Computed values

| Compound | Symmetry | Case | Theory | Remark | ΔEf [eV] |
|---|---|---|---|---|---|
| NiO (nickel(II) oxide) | R3̄m, No. 166 | neutral interstitial H atom (Hᵢ), supercell size: 28 atoms, chemical potential limit: Ni-rich | DFT-PBE | - | 1.6 |
| Ca₃SnSe₄ | Pmmm, No. 47 | neutral interstitial F atom (Fᵢ), 32-site supercell, all Δμ = 0 relative to the elemental phases | r2SCAN+D3(BJ) | doubtful: it includes the strain energy of another functional's geometry | -3.2 |
| InGaZnO₄ (IGZO) | Imma, No. 74 | neutral O monovacancy (V_O) (next to 2 Ga, 1 In and 1 Zn), 28-site supercell, all Δμ = 0 relative to the elemental phases | PBE+D3 | doubtful: it includes the strain energy of another functional's geometry | 4.3 |
| ordered Cd₀.₅Hg₀.₅Te | P1, No. 1 | neutral interstitial Cu atom (Cuᵢ), 24-site supercell, all Δμ = 0 relative to the elemental phases | DFT-PBEsol | doubtful: it includes the strain energy of another functional's geometry | 0.7 |
| ordered Ga₀.₅In₀.₅N | P3m1, No. 156 | neutral In monovacancy (V_In), 36-site supercell, all Δμ = 0 relative to the elemental phases | MACE-MPA-0+D3(BJ) (machine-learned potential) | - | 5.0 |
| Si4CGe3 | Amm2 | neutral Si vacancy (next to 1 C), 32-atom cell, from the pure elements | DFT-PBEsol | doubtful | 1.2 |
| low cristobalite (silicon dioxide) | - | neutral O monovacancy (V_O), supercell size: 24 atoms, chemical potential limit: Si-rich | SevenNet-l3i5 (machine-learned potential) | - | 1.1 |
| SnGe | P3m1 | neutral Cu interstitial, 24-atom cell, Ge-rich | DFT-r2SCAN | doubtful: it includes the strain energy of another functional's geometry | 1.6 |